Computed values

formula; space group; functional; result
Ca₂MnI₆; R3̄; r²SCAN+U+rVV10; magnitude of the spin contribution to the manganese magnetic moment in the presence of SOC 4.65 Bohr magnetons
1T-chromium ditelluride; -; r²SCAN+rVV10; "magnitude of the spin contribution to the chromium magnetic moment in the presence of SOC 2.96 Bohr magnetons; magnitude of the spin contribution to the tellurium magnetic moment in the presence of SOC 0.19 Bohr magnetons; net spin moment with SOC 2.57 μB per formula unit"
CrIrTe₄; C2/m; r²SCAN+rVV10; magnitude of the spin contribution to the chromium magnetic moment in the presence of SOC 3.05 Bohr magnetons
Ag₃PuBr₈; R3̄m; r²SCAN+rVV10; "magnitude of the spin contribution to the plutonium magnetic moment in the presence of SOC 3.88 Bohr magnetons; magnitude of the spin contribution to the bromine magnetic moment in the presence of SOC 0.09 Bohr magnetons; net spin moment with SOC 2.89 μB per formula unit"
PuVBr₆; C2/m; r²SCAN+U+rVV10; "magnitude of the spin contribution to the plutonium magnetic moment in the presence of SOC 4.09 Bohr magnetons; magnitude of the spin contribution to the vanadium magnetic moment in the presence of SOC 2.37 Bohr magnetons; net spin moment with SOC 6.87 μB per formula unit"
Sr6FeIr2O12; C2/m; r²SCAN; "magnitude of the spin contribution to the iron magnetic moment in the presence of SOC 3.80 Bohr magnetons; magnitude of the spin contribution to the iridium magnetic moment in the presence of SOC 0.62 Bohr magnetons; net spin moment with SOC 7.55 μB per formula unit"
Sr₂MnReO₆ double perovskite; -; r²SCAN; "magnitude of the spin contribution to the manganese magnetic moment in the presence of SOC 3.87 Bohr magnetons; magnitude of the spin contribution to the rhenium magnetic moment in the presence of SOC 0.38 Bohr magnetons; net spin moment with SOC 3.69 μB per formula unit"
WMoO4; P-1; r²SCAN; magnitude of the spin contribution to the molybdenum magnetic moment in the presence of SOC 0.49 Bohr magnetons
SrFeTeO₆; C2; r²SCAN; magnitude of the spin contribution to the iron magnetic moment in the presence of SOC 3.12 Bohr magnetons
6H-Ba₃FeIr₂O₉; -; r²SCAN; "magnitude of the spin contribution to the iron magnetic moment in the presence of SOC 3.80 Bohr magnetons; magnitude of the spin contribution to the iridium magnetic moment in the presence of SOC 0.64 Bohr magnetons; net spin moment with SOC 7.60 μB per formula unit"
Gd2GeAt2; P-3m1; r²SCAN+rVV10; magnitude of the spin contribution to the gadolinium magnetic moment in the presence of SOC 7.04 Bohr magnetons
Hf₂NbSe₆; C2/m; r²SCAN+rVV10; magnitude of the spin contribution to the niobium magnetic moment in the presence of SOC 0.31 Bohr magnetons